silanol-terminated SiO2(101) in the α-cristobalite structure, α_OH = 4.9 OH/nm² (single silanols only), reaction O-H* + Si(nPr)Cl3 → O-Si(nPr)Cl2* + HCl (first ligand exchange), slab model with a 1.63 nm² lateral cell
functional: r2SCAN+rVV10
zero-point correction to E_a from the adsorbed state: 0.02 eV
ZPE contribution to the saddle-point energy relative to the separated reactants: 0.04 eV
ZPE shift of the initial-state adsorption energy (before reaction): 0.01 eV
ZPE contribution to the overall reaction energy, with reactants and products both at infinite separation: -0.10 eV

Si(100)-(2×1) with two H per dimer, one on each dimer atom, reaction MoO2Br2 → MoO2Br* + Br* (opening one of the surface's Si-Si bonds), 1.18 nm² of surface per supercell
functional: rev-vdW-DF2//r2SCAN+rVV10
remark: r2SCAN+rVV10 missed its lab check on barriers; a lower path may exist
energy barrier with respect to the adsorbed state: 1.66 eV
transition-state energy relative to the separated reactants: 1.25 eV

Ti adatom on free-standing monolayer SnO
functional: DFT-HSE06
remark: the same atoms are lower as another defect; not checked against measurements
formation energy in the 0 charge state from hcp Ti: 1.54 eV

amorphous InGaZnO4 of low density (4.75 g/cm³), O atom (bonded to 1 In and 2 Ga; 3.75 Å from the defect) at interstitial H (charge +1; as a hydroxyl; nearest metals Ga at 2.5 Å, In at 2.8 Å, In at 2.9 Å, In at 3.0 Å and In at 3.0 Å)
functional: LAK on r2SCAN geometries
remark: such values missed their lab check; a learned potential made the glass; includes a lasting rearrangement of the glass
¹⁷O quadrupole coupling constant (C_Q): 4.60 MHz